First-principles data

Cr5Ir4 [I4/mmm]
functional: r2SCAN+rVV10
calculated band-gap energy: 0.00 eV

CdS [R3m], (11-20) surface, 10.3 Å film
functional: PBEsol
ionization potential: 6.03 eV
experiment: CdS (phase not stated): ionisation energy = 7.26 eV (photothreshold)

As3PSc8Te3 [R-3m], V_Sc⁰ (5-fold site), 30-atom supercell
functional: r2SCAN+SOC
remark: doubtful: the average over energy may be far from the value at the Fermi level itself, and can even change the other way
density of electronic states g(E) within roughly 0.4 eV on either side of the Fermi level: 0.533 states/eV per atom

MgO8Rh3Zn2 [R-3m], Mg_Rh⁰, 28-atom supercell
functional: r2SCAN+D3(BJ)+SOC
density of electronic states g(E) within roughly 0.4 eV on either side of the Fermi level: 0.546 states/eV per atom